We ran DFT (r2SCAN) on La3GaSi (lanthanum gallium silicide) (P2_1/m) and found that its nearest neighbours (Ga–Si) is 2.58 Å and its nearest neighbours (La–Si) is 3.20 Å.
When C11H6O4 (P-1) is calculated with r²SCAN+rVV10, the nearest neighbours (C–H) is 1.08 Å, the nearest neighbours (C–O) is 1.20 Å and the nearest neighbours (C–C) is 1.35 Å.
When BaYBO4 (P2_1/m) is calculated with DFT (r2SCAN), the nearest neighbours (B–O) is 1.47 Å, the nearest neighbours (Y–O) is 2.26 Å and the nearest neighbours (Ba–O) is 2.65 Å.
When Eu2UF8 (europium uranium fluoride) (I4/mmm) is calculated with r²SCAN+U, the nearest neighbours (U–F) is 2.38 Å and the nearest neighbours (Eu–F) is 2.45 Å.
We ran r²SCAN+rVV10 on Na2TlNp3Te6 (sodium thallium neptunium telluride) (C2/m) and found that its nearest neighbours (Np–Te) is 3.14 Å, its nearest neighbours (Na–Te) is 3.28 Å and its nearest neighbours (Tl–Te) is 3.35 Å.
When Ag2Ga5 (R-3m) is calculated with DFT (r2SCAN), the nearest neighbours (Ag–Ga) is 2.71 Å and the nearest neighbours (Ga–Ga) is 2.78 Å.
When CsBeI3 (C2/m) is calculated with r²SCAN+rVV10, the nearest neighbours (Be–I) is 2.38 Å and the nearest neighbours (Cs–I) is 3.88 Å.
We ran DFT (r2SCAN) on Sr2NiZn2 (C2/m) and found that its nearest neighbours (Ni–Zn) is 2.41 Å and its nearest neighbours (Sr–Zn) is 3.13 Å.